First-principles data

With r2SCAN+rVV10, we obtain for BaCuSb2 (space group P4/nmm) an absolute value of the nuclear quadrupole coupling constant of copper of 1.93 MHz and a highest ν_NQR(Cu) of 0.966 MHz.
Calculations on CuPt2Zr (space group Pmmn) with r²SCAN yield an absolute value of the nuclear quadrupole coupling constant of copper of 22.5 MHz and a highest ν_NQR(Cu) of 11.3 MHz.
Calculations on C12H14Cl2N2Pd (space group P-1) with r2SCAN+rVV10 yield an absolute value of the nuclear quadrupole coupling constant of chlorine of 36.9 MHz and a highest ν_NQR(Cl) of 18.5 MHz.
Calculations on CoNiSc2 (space group P4/mmm) with r²SCAN yield an absolute value of the nuclear quadrupole coupling constant of cobalt of 16.2 MHz, a highest ν_NQR(Co) of 3.48 MHz and a Vzz(Ni) of -0.01 ×10²¹ V/m².
Calculations on As2Cs2Sb (space group Fmmm) with r2SCAN+rVV10 yield an absolute value of the nuclear quadrupole coupling constant of arsenic of 140 MHz and a highest ν_NQR(As) of 74.2 MHz.
Calculations on Ge4Pd4Pt5 (space group I4/m) with r²SCAN yield an absolute value of the nuclear quadrupole coupling constant of germanium of 19.9 MHz and a highest ν_NQR(Ge) of 3.23 MHz.
With r²SCAN, we obtain for CuGdZn2 (space group Cmcm) an absolute value of the nuclear quadrupole coupling constant of copper of 26.8 MHz, a highest ν_NQR(Cu) of 13.5 MHz, a Vzz(Zn) of -2.58 ×10²¹ V/m², an electric field gradient asymmetry η at the zinc nucleus of 0.99, an absolute value of the nuclear quadrupole coupling constant of zinc of 7.61 MHz and a highest ν_NQR(Zn) of 2.02 MHz.
With r²SCAN, we obtain for AgCaIn4Mg2 (space group R-3m) an absolute value of the nuclear quadrupole coupling constant of magnesium of 4.57 MHz and a highest ν_NQR(Mg) of 1.37 MHz.